Computed values

InGa5P6 [Pmm2], +1.5% shear strain between [100] and [010]
functional: DFT (PBEsol)
average nearest-neighbour interatomic distance: 2.367 Å
shortest center-to-vertex distance in the In coordination polyhedron: 2.497 Å
longest center-to-vertex distance in the In coordination polyhedron: 2.521 Å

GeSc2Te4 [I-4], on the lattice of GeIn2Te4
functional: hybrid DFT (HSE06)
average nearest-neighbour interatomic distance: 2.806 Å
mean distance between the scandium site and the 4 closest atoms: 2.797 Å

Sr2AlNbO6 (strontium aluminum niobate) [C2/m], on the lattice of Sr2TiNbO6
functional: DFT (PBEsol)
average nearest-neighbour interatomic distance: 2.113 Å
mean distance between the aluminum site and the 6 closest atoms: 1.951 Å

intermetallic Ni2AuSn4 [R-3m], +3.6% biaxial strain in the (11-20) plane, other dimensions held
functional: DFT (r2SCAN)
average nearest-neighbour interatomic distance: 2.692 Å
shortest center-to-vertex distance in the Au coordination polyhedron: 2.742 Å
longest center-to-vertex distance in the Au coordination polyhedron: 2.955 Å

intermetallic CrRh2Pb [I4/mmm], +2% biaxial strain in the (001) plane, other dimensions held
functional: DFT (r2SCAN)
average nearest-neighbour interatomic distance: 2.809 Å
shortest center-to-vertex distance in the Cr coordination polyhedron: 2.809 Å
longest center-to-vertex distance in the Cr coordination polyhedron: 3.005 Å

intermetallic BaLa2Hg4 [Immm], on the lattice of BaSr2Hg4
functional: DFT (r2SCAN)
average nearest-neighbour interatomic distance: 3.212 Å
mean distance between the lanthanum site and the 7 closest atoms: 3.342 Å

TaZrCoSi2 (tantalum zirconium cobalt silicide) [C2/m], on the lattice of HfZrCoSi2
functional: DFT (r2SCAN)
average nearest-neighbour interatomic distance: 2.454 Å
mean distance between the tantalum site and the 10 closest atoms: 2.777 Å

BaAu2GeS2Se2 [P21212], on the lattice of SrAu2GeS2Se2
functional: hybrid DFT (HSE06)
average nearest-neighbour interatomic distance: 2.405 Å
mean distance between the barium site and the 6 closest atoms: 3.305 Å

intermetallic Pt5Al7 [Amm2], on the lattice of Ag5Al7
functional: DFT (PBEsol)
average nearest-neighbour interatomic distance: 2.550 Å
mean distance between the platinum site and the 12 closest atoms: 2.865 Å

β-vanadium pentoxide, +3% uniaxial strain along [010], other dimensions held
functional: r2SCAN+D3(BJ)
average nearest-neighbour interatomic distance: 1.711 Å
shortest center-to-vertex distance in the O coordination polyhedron: 1.576 Å
longest center-to-vertex distance in the O coordination polyhedron: 1.912 Å

CsK3S2 (cesium potassium sulfide) [P-4m2], on the lattice of CsRb3S2
functional: DFT (PBEsol)
average nearest-neighbour interatomic distance: 3.347 Å
mean distance between the potassium site and the 4 closest atoms: 3.347 Å

BiIn2YTe6 [Cm], on the lattice of BiIn2SbTe6
functional: r2SCAN+D3(BJ)
average nearest-neighbour interatomic distance: 2.941 Å
mean distance between the yttrium site and the 6 closest atoms: 3.072 Å